Simulation summary

MgNi4As2 [P42/mnm] by DFT (r2SCAN) => electronic density of states near the Fermi level (within about 0.4 eV) 0.596 states/eV per atom
Sn2Si5 [P1] by HSEsol+SOC => electronic density of states near the Fermi level (within about 0.4 eV) 0.051 states/eV per atom
Hf4PdGa [P4/mcc] by DFT-PBEsol => electronic density of states near the Fermi level (within about 0.4 eV) 1.046 states/eV per atom
W4Co8Ni3Pt [I4/mmm] by DFT (r2SCAN) => electronic density of states near the Fermi level (within about 0.4 eV) 0.854 states/eV per atom, alloy formation enthalpy from the P4/mmm parent compounds WCo2Pt and WCo2Ni 4.057 meV per atom
W2Ni5Pt [C2], middle pair by DFT (r2SCAN) => electronic density of states near the Fermi level (within about 0.4 eV) 0.507 states/eV per atom, pairwise interaction energy ΔE_int (positive = repulsive) -0.310 eV
PdCu3 [P63/mmc], neutral vacancy on the Cu sublattice (V_{Cu}), 24-atom cell by rev-vdW-DF2 (remark: doubtful) => electronic density of states near the Fermi level (within about 0.4 eV) 0.374 states/eV per atom
NbWV2S8 [Imm2], P-on-S substitution (P_{S}) (site 2 of 4), 1 in 16 by r²SCAN+D3(BJ) => electronic density of states near the Fermi level (within about 0.4 eV) 0.344 states/eV per atom, spin polarisation in the vicinity of the Fermi level 6.31 %, total spin magnetic moment of the cell 2.876 Bohr magnetons, max. atomic spin moment ms 1.054 Bohr magnetons
Ca2Pt3PdSi4 [C222] by DFT (r2SCAN) => electronic density of states near the Fermi level (within about 0.4 eV) 0.421 states/eV per atom
PtNi2 [C2/m] by DFT-PBEsol => electronic density of states near the Fermi level (within about 0.4 eV) 1.500 states/eV per atom, spin polarisation in the vicinity of the Fermi level -45.36 %, max. atomic spin moment ms 0.704 Bohr magnetons
Ti2VMo5N4 [Pmm2], neutral Mo vacancy (site 1 of 5), 24-atom cell by LAK => electronic density of states near the Fermi level (within about 0.4 eV) 0.536 states/eV per atom
Zr10Ga6C [P-31m] by r²SCAN+SOC => electronic density of states near the Fermi level (within about 0.4 eV) 0.762 states/eV per atom
YGa6 [P4/nbm] by DFT-PBEsol => electronic density of states near the Fermi level (within about 0.4 eV) 0.205 states/eV per atom